Calculations on Al2 Cd1 Ga2 O8 Zn1 (Imm2, No. 44) with PBEsol+U (remark: doubtful) yield a mh* (harmonic average over directions) of 1.098 m0.

With GLLB-SC, we obtain for a sheet of ZrS2 a mh* (harmonic average over directions) of 0.326 m0.